crystal & space group & case & lab value & theory & remark & result \\
\hline
Se$_3$TaTl & Pnma, No. 62 & - & - & DFT-HSE06 & - & theoretical least direct gap 0.65 eV \\
Ir$_4$W & R-3m, No. 166 & - & - & DFT-r2SCAN & - & density 21.79 g/cm³; energy above competing phases 251 meV/atom; cohesive energy 7.34 eV/atom; states at Fermi level 0.89 per eV per atom \\
Cd$_3$MgS$_4$ & P-4m2, No. 115 & - & - & DFT-r2SCAN & - & density 4.13 g/cm³; energy above competing phases 10 meV/atom; cohesive energy 3.10 eV/atom \\
NaO$_4$Rh$_2$ & Pnma, No. 62 & - & - & DFT-r2SCAN & - & elongation of the equilibrium shape 1.42; flatness of the equilibrium shape 1.02; share of the equilibrium shape on its main form of face 28 %; mean surface energy of the equilibrium shape 1.341 J/m²; formation energy of a 5 nm particle -1.091 eV per atom; sphericity of the equilibrium shape 0.90 \\
Zn2Sn2As3P & C2 & (30-1) surface & - & r2SCAN+rVV10 & - & surface energy 0.87 J/m² \\
CdGaAlTe4 & I-4 & - & - & HSE06+D3 & - & theoretical least direct gap 2.21 eV; theoretical band gap with spin-orbit coupling 1.51 eV; density 5.58 g/cm³; energy above competing phases 0 meV/atom \\
CaGa$_2$O$_4$(1 0 -1) & P2$_1$, No. 4 & - & - & DFT-r2SCAN & - & surface energy 1.07 J/m² \\
Cu$_2$KNbSe$_4$ & Ama2, No. 40 & - & - & DFT-r2SCAN & - & density 4.56 g/cm³; energy above competing phases -2 meV/atom; cohesive energy 4.02 eV/atom \\
AuF$_6$O$_2$SSb & P2$_1$/c, No. 14 & - & - & G0W0 with the Bethe-Salpeter equation (from r2SCAN) & - & theoretical optical gap by G0W0 and the Bethe-Salpeter equation 2.72 eV; energy of the lowest direct exciton by G0W0 and the Bethe-Salpeter equation 2.73 eV; theoretical binding energy of the exciton that the optical gap counts 1.96 eV \\
MoRh16Pt7 & Cm & (11-1) surface & - & DFT-r2SCAN & - & surface energy 2.46 J/m² \\
NiPr$_2$Ru & P2$_1$/m, No. 11 & - & - & DFT-r2SCAN & - & formation energy -0.19 eV per atom \\
Ge$_2$Mo(10-11) & P6$_2$22, No. 180 & - & - & DFT-r2SCAN & - & work function 4.71 eV \\
PbSi26C27 & F-43m & - & - & r2SCANh & - & formation energy -0.22 eV per atom \\
BiLu$_5$Pd$_2$ & I4/mcm, No. 140 & - & - & r2SCAN+rVV10 & - & magnetic moment 0.00 μB per atom \\
O$_5$U$_2$ & Pbam, No. 55 & - & O5U2 (orthorhombic, Pnma): density = 8.351 g/cm³ & DFT-r2SCAN & - & density 8.30 g/cm³; energy above competing phases 32 meV/atom; cohesive energy 7.08 eV/atom \\
Nd2Si2O7 & P21/c & - & - & an optimally tuned hybrid & 4f levels left out & theoretical band gap 7.70 eV \\
Sr24Hf3WO32 & P4/mmm & - & - & DFT-r2SCAN & - & shear modulus 58 GPa; Young's modulus 144 GPa \\
DyGaPd$_5$ & P4/mmm, No. 123 & - & - & DFT-r2SCAN & - & bulk modulus 142 GPa \\
CuO$_6$V$_2$ & P-1, No. 2 & - & - & DFT-r2SCAN & - & formation energy -2.12 eV per atom \\
GaInSeTe & P-6m2, No. 187 & - & - & DFT-r2SCAN & - & electronic permittivity by r2SCAN 8.08 \\
As$_2$Ba$_2$Mn$_2$O & C2/m, No. 12 & - & - & DFT-r2SCAN & - & magnetic moment 0.00 μB per atom \\
O$_{13}$S$_5$Sc$_2$ & P-1, No. 2 & - & - & DFT-HSE06 & - & theoretical band gap 3.31 eV \\
CaZr(AsO4)2 & I-4m2 & - & - & B3LYP & - & magnetic moment 0.00 μB per atom \\
InTe2 & Pnnm & (140) surface & - & r2SCAN+rVV10 & perhaps lowered by a distortion & surface energy 0.28 J/m² \\
Pd$_2$Zr & I4/mmm, No. 139 & - & - & DFT-r2SCAN & - & density 9.80 g/cm³; energy above competing phases 12 meV/atom; cohesive energy 5.42 eV/atom; states at Fermi level 0.58 per eV per atom \\
Mg2Ir5AlB2 & P4/mbm & - & - & DFT-r2SCAN & - & bulk modulus 234 GPa \\
Au$_5$Pd$_7$ & P-4m2, No. 115 & - & - & DFT-r2SCAN & the magnetic order is undecided & magnetic moment 0.07 μB per atom \\
AlMn$_2$V & Fm-3m, No. 225 & - & - & DFT-r2SCAN & - & formation energy -0.36 eV per atom \\
Mg3Au & P63/mmc & - & - & DFT-r2SCAN & - & density 5.60 g/cm³; energy above competing phases 19 meV/atom; cohesive energy 2.55 eV/atom; states at Fermi level 0.27 per eV per atom \\
β-O$_5$SV(1 0 1) & - & - & - & r2SCAN+U & - & ionization energy 7.17 eV \\
TiV2N & C2221 & - & - & DFT-r2SCAN & - & bulk modulus 209 GPa \\
Mg$_3$MoN$_4$(0 1 0) & Pmn2$_1$, No. 31 & - & - & r2SCAN+rVV10 & - & surface energy 1.37 J/m² \\